compound	symmetry	case	method	remark	result	measured
Lu2 Pb1 Pd2(100)	#127	film 7.7 angstroms in thickness	GGA-PBEsol	-	density of states within about 0.2 eV of the Fermi level 0.604 states/eV per atom	-
Nb1 Si4 W1(100)	#65	film 9.1 angstroms in thickness	r²SCAN	-	work function 4.16 eV	-
Co6 Ni3 Ta2 V1	#160	-	SevenNet-0 (machine-learned potential)	-	volume 11.8 Å³ per atom	-
PbSnSSe	R3m	(11-20) surface, 8.5 Å film	GGA-PBE	-	electron affinity 3.48 eV	-
Bi1 Ga6 O14 P1	#160	-	GFN1-xTB (tight binding)	-	elastic constant C44 22.79 GPa; highest zone-centre vibration of the computed cell 952.4 cm⁻¹; Poisson's ratio (Hill average) 0.340; longitudinal speed of sound in a polycrystal 5.001 km/s; transverse speed of sound in a polycrystal 2.464 km/s; elastic Debye temperature 354.9 K	-
Co1 Ru1 Si2 V2(100)	#31	film 3.7 angstroms in thickness	GGA-PBE	-	density of states within about 0.2 eV of the Fermi level 1.045 states/eV per atom	-
O16 Si3 Sn9	#21	neutral H at an interstitial site (H$_{\mathrm{i}}$), 28-atom host supercell, chemical potentials taken from the elemental phases	r²SCAN	-	formation energy 1.43 eV	-
Ag2 Ce1 Se4 Y1(100)	#12	film 12.3 angstroms in thickness	GGA-PBEsol	-	mean distance to the nearest neighbour 2.705 Å; distance between the film's outermost nuclei 10.46 Å; shortest distance between two atoms 2.530 Å	-
S3 Se1 Sn1 Ti1	#156	Sb-on-Sn substitution (SbSn), 1/4 substitution	PBE+rVV10L	doubtful: the moment doesn't fit the electron count, so bands are partly filled on this k-mesh	calculated gap between filled and empty levels 0.000 eV	-
In1 Sb1	#36	Ti-on-In substitution (TiIn), +3.6% equibiaxial strain parallel to (11$\bar{2}$0), Ti doping level 25%	r²SCAN	-	calculated gap between filled and empty levels 0.000 eV	-
wurtzite InAs(11$\bar{2}$0)	#186	film 8.6 angstroms in thickness	LDA	-	electron affinity 4.06 eV	InAs (cubic, F-43m): electron affinity = 4.9 eV
B2NP	P3m1	(11-20) surface, 4.3 Å film	GGA-PBE	-	surface energy 0.45 J/m²	-
orthorhombic PdS$_2$	#61	ultrathin sheet, 1 monolayer	rev-vdW-DF2	-	electron affinity 4.50 eV	-
F4 V1	#14	-	r2SCAN+D3(BJ)	-	largest spin moment on one atom 1.009 μB	-
Al1 As1 B1 Sb1(11$\bar{2}$0)	#160	film 5.8 angstroms in thickness	GGA-PBE	doubtful: the gap is so narrow that the bands may be crossed or inverted	calculated band gap 0.09 eV	-
Ga4AlP5	Imm2	(100) surface, 5.8 Å film	r2SCAN+D3(BJ)	-	electron affinity 4.99 eV	-
Al5 In1 N6	#156	C-on-N substitution (CN) (site 4 of 6), doped with 16.7% carbon	GGA-PBEsol	-	lattice constant a 3.177 Å; lattice constant c 15.87 Å; mean distance from the doped site to its 4 nearest neighbours 2.013 Å; change in volume per atom 2.835 %	-
Cd2InGa3O8	R-3m	neutral In interstitial, 28-atom cell, from the pure elements	MACE-MPA-0 (machine-learned potential)	-	formation energy 4.46 eV	-
Cd1 Mg1 O6 Zn4	#8	-	LDA	-	electron effective mass 0.15 electron masses	-
Co1 P1 W1	#62	-	r²SCAN	-	volume 12.0 Å³ per atom	-
Al1 Cu3 In2 O6(100)	#12	film 15.2 angstroms in thickness	GGA-PBE	-	electron affinity 4.58 eV	-
Ba1 H1 Si1 Tl1(11$\bar{2}$0)	#156	film 9.0 angstroms in thickness	LDA	doubtful: it includes the strain energy of another functional's geometry	surface energy 0.81 J/m²	-
Al2 Ga2 N3 P1(110)	#42	film 11.9 angstroms in thickness	HSE06@PBE	-	electron affinity 3.38 eV	-
zinc-blende NbN	F-43m	(110) surface, 11.8 Å film	GGA-PBEsol	-	work function 4.37 eV	NbN (phase not stated): work function = 3.92 eV